Calculated properties

[rev-vdW-DF2] CH3N(CH2)CH3(ads) on Pt(111): d(C_ads–Pt_surf), shortest = 2.06 Å, d(N_ads–Pt_surf), shortest = 2.18 Å, C-N bond length of the adsorbed species = 1.49 Å